DFT results

formula & case & theory & remark & result \\
\hline
SiO$_2$(101) surface in the α-cristobalite phase with a silanol number of 4.9 OH/nm² (single silanols) & etch step (*O)3Si(CF3) + HCl(g) → (*O)2SiCl(CF3) + *OH (HCl breaking the Si-O back bond), 1.63 nm² cell & RPBE//r2SCAN+rVV10 & not checked against measurements & pre-reaction adsorption energy (negative = favorable) -0.07 eV; ΔE$_{rxn}$ from isolated reactants to product 0.68 eV; reaction energy from separated reactants to product at the most favorable site found 0.58 eV \\
otherwise H-terminated Si(001)-(2×1) with rebonded SB steps & reaction SiH2Cl2(g) → SiHCl2* + H* (dissociative adsorption) at the two atoms of the upper terrace's last dimer (bare Si and bare Si), 4.73 nm² cell & HSE06-D3(BJ)//r2SCAN+rVV10 & not checked against measurements & adsorption energy prior to reaction, negative for binding -0.46 eV; energy of reaction, from isolated reactants to product -2.51 eV \\
otherwise hydrogen-covered silicon (001)-(2×1) surface & reaction SiH3Cl(g) → SiH3* + Cl* (dissociative adsorption; SiH3 goes to the Ge atom and Cl to the Si atom) at neighbouring atoms of two dimers in one row (bare Si and bare Ge), 2.36 nm² cell & rev-vdW-DF2//r2SCAN+rVV10 & not checked against measurements & adsorption energy prior to reaction, negative for binding -0.66 eV; energy of reaction, from isolated reactants to product -2.33 eV \\